monoclinic TiVPtSe6 (Cm, no. 8) by r2SCAN+D3(BJ) -> energy of formation -0.8 eV/atom
Zn6S5Se (C2) by r2SCAN+SOC (remark: doubtful: it includes the strain energy of another functional's geometry) -> energy of formation -1.0 eV/atom
tetragonal LaRuIrP2 (P4/nmm, no. 129) by SOGGA (remark: doubtful: it includes the strain energy of another functional's geometry) -> energy of formation -1.1 eV/atom
trigonal Ti8Ga4CN3 (P-3m1, no. 164) by DFT (PBEsol) -> energy of formation -1.2 eV/atom
orthorhombic ScZnSn (Pnma, no. 62) by HSE06 hybrid DFT (remark: doubtful: it includes the strain energy of another functional's geometry) -> energy of formation -0.5 eV/atom
orthorhombic Sr2Ca2MgZn3 (Fmmm, no. 69) by HSE06 hybrid DFT (remark: doubtful: it includes the strain energy of another functional's geometry) -> energy of formation -0.1 eV/atom
monoclinic V2Te3 (C2/m, no. 12), 2D sheet, number of layers: 1 by PET-MAD-S 1.6 (machine-learned potential) (remark: doubtful: it includes the strain energy of another functional's geometry) -> energy of formation -0.4 eV/atom
orthorhombic TaVO5 (Pnma, no. 62) by MS0 (remark: doubtful: it includes the strain energy of another functional's geometry) -> energy of formation -2.7 eV/atom
tetragonal RuRh4 (I4/m, no. 87) by DFT (PBEsol) -> energy of formation 0.0 eV/atom
La4SbN2 (Cmcm) by DFT (PBEsol) -> energy of formation -1.1 eV/atom
monoclinic Ta2Te2Se (C2/m, no. 12) by DFT-LDA (remark: doubtful: it includes the strain energy of another functional's geometry) -> energy of formation -0.4 eV/atom
orthorhombic URuB4 (Cmmm, no. 65) by BEEF-vdW (remark: doubtful: it includes the strain energy of another functional's geometry) -> energy of formation -0.6 eV/atom
monoclinic Sn6TeS8 (Cm, no. 8) by rev-vdW-DF2 -> energy of formation -0.5 eV/atom
orthorhombic MgYRh (Pnma, no. 62) by r2SCAN meta-GGA -> energy of formation -0.7 eV/atom
trigonal Nb2W3Mo4 (P-3m1, no. 164) by r2SCAN meta-GGA -> energy of formation -0.1 eV/atom
orthorhombic YLuNi2In4 (Amm2, no. 38) by DFT (PBEsol) -> energy of formation -0.5 eV/atom
monoclinic NaGeF2Br (P21/m, no. 11) by PET-MAD-S 1.6 (machine-learned potential) -> energy of formation -2.1 eV/atom
tetragonal VGeO4 (I41md, no. 109) by r2SCAN meta-GGA -> energy of formation -2.2 eV/atom
rhombohedral Zr6AlO (R-3, no. 148) by HSE06 hybrid DFT (remark: doubtful: it includes the strain energy of another functional's geometry) -> energy of formation -0.8 eV/atom
monoclinic WInO4 (P21/c, no. 14) by DFT (PBEsol) -> energy of formation -1.9 eV/atom
monoclinic Cs2Ag2CrTe4 (C2/m, no. 12) by DFT (PBEsol) -> energy of formation -0.4 eV/atom
tetragonal Ga8Sn (I4/mmm, no. 139) by r2SCAN meta-GGA -> energy of formation 0.2 eV/atom
tetragonal Cu2SiTe4 (I-42m, no. 121) by WC -> energy of formation 0.0 eV/atom
tetragonal Sc5MnCu4 (P4/mmm, no. 123) by r2SCAN meta-GGA (remark: doubtful) -> energy of formation -0.2 eV/atom
hexagonal Bi3CuGeSe7 (P63, no. 173) by DFT (PBEsol) -> energy of formation -0.3 eV/atom
orthorhombic Fe5SbAs3 (Imm2, no. 44) by PET-OMat-S (machine-learned potential) -> energy of formation 0.0 eV/atom
monoclinic Ag3Al (C2/c, no. 15) by HSE06 hybrid DFT (remark: doubtful: it includes the strain energy of another functional's geometry) -> energy of formation -0.1 eV/atom
rhombohedral Sc2BiTe (R-3m, no. 166) by DFT-LDA -> energy of formation -1.0 eV/atom
Nb3Ir4Zn (P4/mmm) by r2SCAN+D3(BJ)-ATM -> energy of formation -0.5 eV/atom
orthorhombic Sr3In2P4 (Pnnm, no. 58) by SevenNet-l3i5 (machine-learned potential) -> energy of formation -0.8 eV/atom
tetragonal Pd10ZnCuBi2 (I4/mmm, no. 139) by PET-OMat-S (machine-learned potential) -> energy of formation -0.2 eV/atom
trigonal Ba3SrTa2O9 (P-3m1, no. 164) by DFT-LDA (remark: doubtful: it includes the strain energy of another functional's geometry) -> energy of formation -3.3 eV/atom